Simulation summary

At the DFT-r2SCAN level, Cu2Zn2O3 (#5) shows an E_f of -1.0 eV per atom.

At the the Bethe-Salpeter equation (on r2SCAN's bands) level, K2H2TeO5 (#2) (gap: HSE06) shows a BSE binding energy of the lowest singlet exciton of 1.793 eV, an energy offset ΔE of the lowest optically bright exciton from the lowest singlet state of 698 meV, a total oscillator strength of the lowest bright exciton of 0.17 per nm³, a lowest bright exciton oscillator strength for optimally polarised light of 0.5 per nm³ and a singlet–triplet energy gap ΔE_ST of 279.2 meV.